DFT results

HSE06 ΔSCF on r2SCAN+rVV10 geometries gives a surface Hf atom (bonded to 6 O and H; 1.6 Å below the adsorbate-free surface's top heavy atom) beside the adsorbed product of the step O-SiH2(NEt2)* + H2O → O-SiH2(OH)* + HNEt2 (earlier: SiH2(NEt2)2 binds at O-H and loses NEt2 as HNEt2) on hydroxyl-covered monoclinic HfO2(-111) with OH densities of 2.3 nm⁻² (terminal) and 2.3 nm⁻² (bridging) (coverage 0.76 per nm²) (remark: its lab check passed, but had no case like this; its calibration, in a metal, may not carry over; the product may have lower forms; less sure for a transition metal in a compound) a Hf 4f7/2 BE (vs. E_vac of the adsorbate-free surface, one-point calibration to experiment) of 21.34 eV.